Zn15Hf16OsO48 (space group P1), (1-11) surface by DFT-r2SCAN (remark: perhaps lowered by a distortion) -> surface energy 1.6 J/m²
(0001)-oriented Hf2Bi2N surface (space group R-3m) by vdW-DF-cx -> surface energy 0.2 J/m²